DFT results

1. bare W(110), surface W atom (bonded to H and 10 W; level with the adsorbate-free surface's top heavy atom) beside intact adsorbed Ta(NMe2)5, coverage 0.88 per nm²: PBEsol ΔSCF on r2SCAN+rVV10 geometries (remark: its lab check passed, but had no case like this; partly dissociated, with a bond stretched by over 18%; at best metastable, as a reacted form is lower) binding energy of the W 4f7/2 photoemission line (zero at the Fermi level, calibrated using one measured line) 31.14 eV, W 4f7/2 BE shift from the substrate signal -0.25 eV